Calculated properties

Within r2SCAN ΔSCF on r2SCAN+rVV10 geometries, a C atom (bonded to 3 H and N; C-N 1.46 Å) of intact adsorbed Zr(NMe2)4 on pristine monoclinic ZrO₂(1̄11) (coverage 0.75 per nm²) (remark: its lab check passed, but had no case like this; at best metastable, as a reacted form is lower) is found to have a core-level C 1s binding energy (from the vacuum level of the adsorbate-free surface, calibrated to one measured line) of 290.69 eV.